formula	system	functional	remark	dissociation energy at 0 K [eV]
gas-phase dissociation CuCp(C2Me2) → Cu(C2Me2) + Cp	C2Me2: 2-butyne	B2GP-PLYP-D3(BJ)//ωB97X-D3(BJ)	not checked against measurements	3.75
vapor-phase Ag(N2) splitting into one silver atom and N2	-	ωB97M-V//ωB97X-D3(BJ)	not checked against measurements	0.00